Calculated properties

formula	system	functional	remark	result
O(2×2)/Ru(0001) surface with hcp-site O at 1/4 ML coverage	C atom (bonded to 3 H and C) of intact adsorbed MeCHO, areal coverage of 0.99 per square nanometer	r2SCAN ΔSCF on r2SCAN+rVV10 geometries	not checked against measurements; the hole is probably overscreened in this small cell	core-level C 1s binding-energy shift (relative to C bonded to 3 H and C in gaseous MeCHO, after adding the adsorbate-free surface's work function) -0.64 eV; final-state (screening) part of the C 1s shift (relative to C bonded to 3 H and C in gaseous MeCHO, after adding the adsorbate-free surface's work function) -2.09 eV
dried amorphous SiO2, with strained, exposed Si and 1.4 free OH per nm²	C atom (bonded to 2 H, C and S) of intact adsorbed BuSH, coverage 0.69 per nm²	r2SCAN ΔSCF on r2SCAN+rVV10 geometries	not checked against measurements; one small patch, and a learned potential made the glass; the surface is metastable, as it has a lower form	core-level C 1s binding-energy shift (relative to C bonded to 2 H, C and S in gaseous BuSH) 0.87 eV; initial-state part of the C 1s shift (relative to C bonded to 2 H, C and S in gaseous BuSH) 1.72 eV; final-state (screening) part of the C 1s shift (relative to C bonded to 2 H, C and S in gaseous BuSH) -0.85 eV
nitrided SiO2 on the (0001) and (000-1) faces of 4H-SiC	C atom (bonded to 1 H at 1.09 Å and 3 Si at 1.98 to 2.01 Å; 4.8 Å from the defect's centre; 0.5 Å into the amorphous SiO2 from the interface at the Si face (0001) of 4H-SiC) at interstitial H (charge -1; 5.3 Å into the amorphous SiO2 from the interface at the Si face (0001) of 4H-SiC) in a stack	HSE06 ΔSCF	atoms' shifts narrowly missed their lab check; one small model of the interface; atoms move off their sites; includes this model's interface dipole	C 1s XPS chemical shift from the mean binding energy in the defect-free 4H-SiC interior 0.21 eV
4H-SiC	complex of substitutional phosphorus on the silicon site and substitutional nitrogen on the carbon site, 4H polytype, charge 0, on the C site with 4 Si at 1.88 to 1.90 Å and the Si site with 4 C at 1.88 to 1.89 Å, atom: C with 1 P at 1.81 Å and 3 Si at 1.88 to 1.91 Å, 1.8 Å from the defect	r2SCAN ΔSCF	such values missed their lab check	C 1s core-level shift relative to the same site in the perfect crystal 0.56 eV; C 1s XPS chemical shift vs. the mean of all carbon sites in the defect-free crystal 0.54 eV; initial-state term of ΔEB(C 1s) (defective minus perfect crystal, same site) 0.67 eV; ΔEB(C 1s) due to final-state effects (vs. the same site in the pristine host) -0.11 eV
distorted, bare (100) slab of cubic TaN	C atom (bonded to 3 H and Si) of intact adsorbed SiMe2(NMe2)2, areal coverage of 0.65 per square nanometer	PBEsol ΔSCF on r2SCAN+rVV10 geometries	not checked against measurements; the thin slab distorts; the surface is metastable, as it has a lower form; partly dissociated, with a bond stretched by over 18%; the slab is probably too thin, so it may be 0.4 eV off; the hole is probably overscreened in this small cell	C 1s core-level shift relative to C bonded to 3 H and Si in gas-phase SiMe2(NMe2)2 after adding the work function of the adsorbate-free surface -0.91 eV
sapphire (Al2O3)	complex of an oxygen interstitial and substitutional carbon on the aluminum site, charge -1, atom: C with 3 O at 1.17 to 1.41 Å, part of the defect	HSE06 ΔSCF on r2SCAN geometries	such values missed their lab check	C 1s core-level binding energy shift relative to substitutional C on the Al site in charge state +1 -3.04 eV
H/Si0.5Ge0.5(100)-(2×1) with two H per dimer, one on each atom	C atom (in C5H9O2; bonded to H and 2 C) of reacted acetylacetone (enol) (turned into C5H9O2 (with H from the slab, on Si)), areal coverage of 0.82 per square nanometer	HSE06 ΔSCF on r2SCAN+rVV10 geometries	not checked against measurements; one random arrangement of the alloy; other products may be lower	shift in carbon 1s binding energy from that of carbon bonded to hydrogen and 2 carbon atoms in acetylacetone vapour -1.79 eV
OH- and H-passivated Si(100)-2×1 (one of each per dimer, OH lining one side of the row and H the other)	C atom (in C5H8O2; bonded to 3 H and C; one of 2 alike) of reacted acetylacetone (enol) (inserted into a surface Si-Si bond), areal coverage of 0.85 per square nanometer	r2SCAN ΔSCF on r2SCAN+rVV10 geometries	not checked against measurements; other products may be lower	EB(C 1s) − EB(C 1s of C bonded to 3 H and C in gaseous Hacac, 1.50 Å from its heavy neighbor) -1.86 eV; initial-state part of the C 1s shift (relative to C bonded to 3 H and C in gaseous Hacac, 1.50 Å from its heavy neighbour) -0.05 eV; final-state (screening) part of the C 1s shift (relative to C bonded to 3 H and C in gaseous Hacac, 1.50 Å from its heavy neighbour) -1.81 eV